Computed values

Formula	Space group	System	Functional	Result
monoclinic hafnium(IV) oxide	P21/c	La-W pair (LaHf–WHf), +2 charge state, S = 1/2, symmetry close to C1	PBEsol on HSE06 geometries	total hafnium spin population -0.02 electrons; total lanthanum spin population 0.03 electrons; total oxygen spin population 0.99 electrons; total tungsten spin population 0.00 electrons
alpha-quartz SiO2	P3221	Hf on Si's site next to Zr on Si's site, charge +1, spin 1/2, about C1 symmetry	PBEsol on HSE06 geometries	total hafnium spin population 0.00 electrons; total oxygen spin population 1.02 electrons; total silicon spin population 0.00 electrons; total zirconium spin population -0.02 electrons
hafnium zirconate	Pc	Rh-on-Hf substitution (RhHf), polar orthorhombic phase, Hf and Zr on alternating (001) planes, +1 charge state, spin S = 1, ≈C1 symmetry	PBEsol on HSE06 geometries	total hafnium spin population 0.01 electrons; total oxygen spin population 0.99 electrons; total rhodium spin population 0.98 electrons; total zirconium spin population 0.02 electrons
hafnon (hafnium(IV) silicate)	-	P-vacancy pair (PSi–VSi), 0 charge state, S = 1/2, symmetry close to C1	r²SCAN on HSE06 geometries	total hafnium spin population 0.00 electrons; total oxygen spin population 1.00 electrons; total phosphorus spin population 0.00 electrons; total silicon spin population 0.00 electrons